{"formula": "TiZrPb2O6", "sg": "#160", "case": "Fe incorporated on the Pb sublattice (Fe_Pb), lattice site of multiplicity 3 and Wyckoff letter a, bonded to 9 O, bond lengths averaging 2.77 Å", "xc": "HSE06", "distance from the Fe atom to its nearest neighbour, O (charge 0) [Å]": 2.01, "displacement of the Fe atom from the lattice site (charge 0) [Å]": 1.19, "distance from the Fe atom to its nearest neighbour, O (charge -1) [Å]": 1.97, "displacement of the Fe atom from the lattice site (charge -1) [Å]": 1.28, "distance from the Fe atom to its nearest neighbour, O (charge -2) [Å]": 2.01, "displacement of the Fe atom from the lattice site (charge -2) [Å]": 1.26}